[r²SCAN+SOC] AlW (No. 227): electronic DOS in a window of about ±0.2 eV centered on the Fermi energy = 0.188 states/eV per atom
[r²SCAN] VIr3 (Pmmn): electronic DOS in a window of about ±0.2 eV centered on the Fermi energy = 0.556 states/eV per atom, total energy with respect to the P63/mmc structure = 57.32 meV atom⁻¹
[HSE06] Ta2VNi (P4/mmm): electronic DOS in a window of about ±0.2 eV centered on the Fermi energy = 0.739 states/eV per atom, Fermi velocity averaged over the Fermi surface = 4.213 10⁵ m/s, shear modulus (VRH average) = 60.85 GPa, Young's modulus (Voigt–Reuss–Hill average) = 166.8 GPa, elastic stiffness coefficient c11 = 311.7 GPa, elastic stiffness coefficient c12 = 206.1 GPa
[HSE06] K3ZnF6 (P-1), +1.5% biaxial strain in the (001) plane (remark: doubtful: a missing or small moment may come from starting with too little spin, or none): electronic DOS in a window of about ±0.2 eV centered on the Fermi energy = 0.561 states/eV per atom
[r²SCAN] CuAuAg4 (C2/m): electronic DOS in a window of about ±0.2 eV centered on the Fermi energy = 0.260 states/eV per atom
[r²SCAN] CaZn3Ge (I4mm) (remark: doubtful: it relaxed to a cell whose proportions differ from the given one's by over 8%): electronic DOS in a window of about ±0.2 eV centered on the Fermi energy = 0.263 states/eV per atom, Drude plasma energy ħω_p averaged over directions = 5.443 eV, orientationally averaged ρλ figure of merit = 15.18 10⁻¹⁶ Ω m²
[HSE06] Pd2Zr (No. 139): electronic DOS in a window of about ±0.2 eV centered on the Fermi energy = 0.493 states/eV per atom, Fermi velocity averaged over the Fermi surface = 4.362 10⁵ m/s
[r²SCAN] BiIn4 (No. 164), +0.8% uniaxial strain along [1-100]: electronic DOS in a window of about ±0.2 eV centered on the Fermi energy = 0.418 states/eV per atom, strain energy Es = 0.115 meV atom⁻¹, uniaxial stress σ (positive in tension) = 0.171 GPa
[PBEsol] AsC2InTi4 (No. 187): electronic DOS in a window of about ±0.2 eV centered on the Fermi energy = 0.545 states/eV per atom, shear modulus (VRH average) = 82.94 GPa, Young's modulus (Voigt–Reuss–Hill average) = 211.1 GPa, elastic stiffness coefficient c11 = 244.0 GPa, elastic stiffness coefficient c12 = 126.8 GPa, elastic stiffness coefficient c13 = 94.65 GPa
[PBEsol] Co2MoTaW2 (No. 42), on the lattice of TaNb2MoCo2: electronic DOS in a window of about ±0.2 eV centered on the Fermi energy = 0.975 states/eV per atom, Drude plasma energy ħω_p averaged over directions = 3.060 eV, orientationally averaged ρλ figure of merit = 13.59 10⁻¹⁶ Ω m²
[HSE06] Cd5Mg (No. 189): electronic DOS in a window of about ±0.2 eV centered on the Fermi energy = 0.258 states/eV per atom
[r²SCAN] Al2Ru3W (No. 123), +2% biaxial strain in the (100) plane, other dimensions held: electronic DOS in a window of about ±0.2 eV centered on the Fermi energy = 0.487 states/eV per atom, average in-plane normal stress (+ tensile, − compressive) = 10.18 GPa
[rSCAN] MoNi3 (No. 194): electronic DOS in a window of about ±0.2 eV centered on the Fermi energy = 0.993 states/eV per atom, total energy with respect to the I4/mmm structure = 36.23 meV atom⁻¹
[PBEsol] Lu2AsBi (R-3m), +2.4% biaxial strain in the (0001) plane: electronic DOS in a window of about ±0.2 eV centered on the Fermi energy = 0.173 states/eV per atom, Fermi velocity averaged over the Fermi surface = 7.073 10⁵ m/s, strain energy Es = 9.661 meV atom⁻¹, average in-plane normal stress (+ tensile, − compressive) = 2.540 GPa
[OFR2] CuGaSe2 (No. 156): electronic DOS in a window of about ±0.2 eV centered on the Fermi energy = 0.162 states/eV per atom, Fermi velocity averaged over the Fermi surface = 2.516 10⁵ m/s
[LDA (VWN)] In2Ni (No. 225): electronic DOS in a window of about ±0.2 eV centered on the Fermi energy = 0.445 states/eV per atom, Fermi velocity averaged over the Fermi surface = 9.635 10⁵ m/s
[TPSS] AgCu (No. 123): electronic DOS in a window of about ±0.2 eV centered on the Fermi energy = 0.290 states/eV per atom, Fermi velocity averaged over the Fermi surface = 10.04 10⁵ m/s
[HSE06] NbPd4 (I4/m), -0.5% biaxial strain in the (001) plane: electronic DOS in a window of about ±0.2 eV centered on the Fermi energy = 0.528 states/eV per atom, strain energy Es = 0.399 meV atom⁻¹, average in-plane normal stress (+ tensile, − compressive) = -0.862 GPa
[vdW-DF3-opt1] AuPd4 (No. 12): electronic DOS in a window of about ±0.2 eV centered on the Fermi energy = 1.727 states/eV per atom
[r²SCAN-L] Ta2Hf5 (I4/mmm): electronic DOS in a window of about ±0.2 eV centered on the Fermi energy = 1.469 states/eV per atom
[LDA] Mg2InN (R-3m): electronic DOS in a window of about ±0.2 eV centered on the Fermi energy = 0.251 states/eV per atom, Fermi velocity averaged over the Fermi surface = 5.978 10⁵ m/s
[r²SCAN+rVV10] B19 WIr (Pmma): electronic DOS in a window of about ±0.2 eV centered on the Fermi energy = 0.588 states/eV per atom, Fermi velocity averaged over the Fermi surface = 6.029 10⁵ m/s
[PBEsol] Au3MgZr2 (No. 123): electronic DOS in a window of about ±0.2 eV centered on the Fermi energy = 0.684 states/eV per atom, Drude plasma energy ħω_p averaged over directions = 6.158 eV, ħω_p,ab = 6.913 eV, orientationally averaged ρλ figure of merit = 8.477 10⁻¹⁶ Ω m², basal-plane ρλ = 6.665 10⁻¹⁶ Ω m², c-axis resistivity–mean free path product = 18.57 10⁻¹⁶ Ω m²
[N12-SX] CV2 (No. 164): electronic DOS in a window of about ±0.2 eV centered on the Fermi energy = 0.322 states/eV per atom, Fermi velocity averaged over the Fermi surface = 3.088 10⁵ m/s
[r²SCAN+SOC] AgPd2Zn6 (No. 189): electronic DOS in a window of about ±0.2 eV centered on the Fermi energy = 0.265 states/eV per atom
[SCAN] Cu4RhTi (No. 216): electronic DOS in a window of about ±0.2 eV centered on the Fermi energy = 0.724 states/eV per atom
[optB88-vdW] Pd5In (P-62m), on the lattice of Ag5In: electronic DOS in a window of about ±0.2 eV centered on the Fermi energy = 1.026 states/eV per atom
[vdW-DF3-opt1] Hf2VCN2 (Cm): electronic DOS in a window of about ±0.2 eV centered on the Fermi energy = 0.693 states/eV per atom
[rMS-RPBEl] AlO4W (No. 65), -1.5% uniaxial strain along [001]: electronic DOS in a window of about ±0.2 eV centered on the Fermi energy = 0.199 states/eV per atom, strain energy Es = 2.893 meV atom⁻¹, uniaxial stress σ (positive in tension) = -5.854 GPa
[rMS-RPBEl] Al2Au5Zn (No. 65): electronic DOS in a window of about ±0.2 eV centered on the Fermi energy = 0.199 states/eV per atom
[mBEEF] CdLa3Y2 (No. 123): electronic DOS in a window of about ±0.2 eV centered on the Fermi energy = 1.415 states/eV per atom
[PBEsol] HfTa2C2 (Immm): electronic DOS in a window of about ±0.2 eV centered on the Fermi energy = 0.297 states/eV per atom, shear modulus (VRH average) = 144.6 GPa, Young's modulus (Voigt–Reuss–Hill average) = 358.6 GPa, Poisson's ratio from the Hill-averaged bulk and shear moduli = 0.240, longitudinal sound velocity vl (polycrystalline) = 5.508 km/s, aggregate shear-wave velocity VS = 3.222 km/s